Calculated properties

Task: estimate the HSE06 ΔSCF on r2SCAN+rVV10 geometries result for a surface Hf atom (bonded to 6 O, and to N of the adsorbate; 1.0 Å below the adsorbate-free surface's top heavy atom) beside reacted HfCp(NMe2)3 (turned into C11H24HfN3 (with H from the slab, on Hf and O)) on hydroxylated m-HfO2(001) slab with 7.6 bridge-bonded OH per nm² of surface (coverage = 0.95/nm2) (remark: its lab check passed, but had no case like this; other products may be lower; less sure for a transition metal in a compound).
Answer: ΔBE(Hf 4f7/2) vs. the substrate peak 0.22 eV